bare Ni(111), surface Ni atom (bonded to 9 Ni, and to Cl and Mo of the adsorbate; 0.1 Å above the adsorbate-free surface's top heavy atom; one of 2 alike) beside the adsorbed product of the step MoCl5 → MoCl4* + Cl*, coverage 1.20 per nm² / PBEsol ΔSCF on r²SCAN+rVV10 geometries (remark: its lab check passed, but had no case like this; its calibration, in a metal, may not carry over; the product may have lower forms; about the mean of a spin-split line) / Ni 2p3/2 binding energy (referenced to the Fermi level, calibrated to one measured line): 851.98 eV
the transition state of the gas-phase ligand exchange TaH2I3 + AlH3 → TaH3I2 + AlH2I, singlet path / ωB97X-D3(BJ) / unsigned imaginary frequency νi: 167 cm⁻¹ / length of the additional Ta-Al bond between the two reactants: 2.84 angstrom / Mayer bond order (MBO) of the additional Ta–Al bond linking the reactants: 0.40 / length of the additional H-Al bond between the two reactants: 1.84 angstrom / Mayer bond order (MBO) of the additional H–Al bond linking the reactants: 0.27 / Σq_Hirshfeld (atoms of reactant 1): 0.06 e
m-ZrO2, N_O–N_O center, charge -1, spin 1/2, on the O site with 4 Zr at a mean 2.21 Å and the O site with 4 Zr at a mean 2.21 Å, about Ci symmetry, nucleus: Zr with 6 O at 2.07 to 2.27 Å and 1 N at 2.27 Å, 2.27 Å from the atom with the most spin, mean of 2 alike / HSE (remark: this charge is never the stable one; the isotropic part is numerically unsure by about 3 MHz; the isotropic part lacks core polarization) / smallest-magnitude principal value of the ⁹¹Zr hyperfine tensor: -9.44 MHz / zirconium-91 principal hyperfine coupling (intermediate in magnitude): -9.70 MHz / ⁹¹Zr hyperfine interaction tensor eigenvalue of greatest magnitude: -19.3 MHz
hexagonal wurtzite Ga0.67Sc0.33N(0001) slab between the C-terminated (111) surfaces of two TiC electrodes shorted together, 8 cation planes thick, ordered alloy with zigzag chains of the rarer cation, rock-salt TiC strained to fit the film, single domain, at the interface that the polarization points toward / r²SCAN+rVV10 (remark: not checked against measurements; the electrode is strained by up to 6.3%; an electrode reconstructed; an interface reacted) / distance between the film's outermost cation plane and the first electrode plane: 2.04 angstrom / buckling of the first electrode layer: 0.09 angstrom / electrode Bader charge (half nearest the interface): -3.78 e/nm² / mean N Bader charge (outermost N sites of the film): -1.67 e / largest outward offset of the film's N from its terminal cation layer: -0.57 angstrom
bond-breaking step MoCl5* → MoCl4* + chlorine adatom on molybdenum (321) with a preadsorbed CH3 density of 7.2 nm⁻², 1.11 nm² of surface per periodic cell / rev-vdW-DF2 (remark: the layer rearranges into a higher form than its reference, and a lower one may exist; the search may have missed a lower arrangement of the layer) / Mo-Cl bond length in the transition state (breaking bond): 3.00 angstrom / absolute value of the transition-state imaginary frequency, frozen slab: 65 cm⁻¹ / net Bader charge on the adsorbate in the activated complex: -1.86 e / zero-point energy contribution to the forward activation barrier: -0.01 eV
C on O's site with added H near the interface of amorphous Al2O3 on amorphous InGa3Zn2O8, 1.0 Å into the amorphous InGa3Zn2O8 from interface 1 / HSE (remark: one site in one model; a metastable level; the passivant doesn't stay bonded at the defect; includes a wider rearrangement of the stack; an unsure charge correction; its depth differs with its charge; this method missed its lab check) / ε(+6/+5) − E_VBM, a-InGa3Zn2O8: 1.59 eV
β-Si3N4(0001) with NH2 at 6.0 × 10¹⁴ cm⁻² and NH at 6.0 × 10¹⁴ cm⁻², reaction N-AlMe(NH2)* + NH3 → N-Al(NH2)2* + CH4 (co-reactant's ligand exchange; following N-H* + AlMe3 → N-AlMe2* + CH4 and then N-AlMe2* + NH3 → N-AlMe(NH2)* + CH4; the grafted Al is bonded to one N and two NH2 of the surface), calculated in a cell of 1.50 square nanometers / transition-state theory on r²SCAN+rVV10 (remark: this method missed its lab check on barriers) / common logarithm of the rate coefficient in s⁻¹ for reaction from the adsorbed state at T = 300 °C: -0.8 / common logarithm of the rate coefficient in s⁻¹ for reaction from the adsorbed state at T = 400 °C: 1.1
HfZrO4 (No. 7), Al_Hf–Ga_Hf center, polar orthorhombic phase, Hf and Zr in alternate (001) planes, charge -2, atom: Al with 6 O at 1.86 to 2.16 Å, part of the defect / PBEsol ΔSCF on r²SCAN geometries (remark: such values missed their lab check, which had only other elements) / Al 2p core-level shift with respect to Al_Hf in the -1 charge state: -0.49 eV